Calculated properties

When the (Y_{Al} + Mg_{Al}) complex in wurtzite AlN (P6_3mc, hexagonal) (charge 0, spin 1/2, about Cs symmetry, nucleus: N with 2 Al at 1.87 to 1.88 Å, 1 Mg at 2.12 Å and 1 Y at 2.17 Å, with the most spin) is calculated with DFT-HSE06, the ¹⁴N HFC principal value A_ii (lowest in magnitude) is -10.3 MHz, the ¹⁴N A-tensor eigenvalue of intermediate magnitude is -10.7 MHz, the ¹⁴N HFC tensor principal value of greatest magnitude is 90.3 MHz and the core-polarization contribution to the ¹⁴N isotropic hyperfine coupling constant is -33.5 MHz.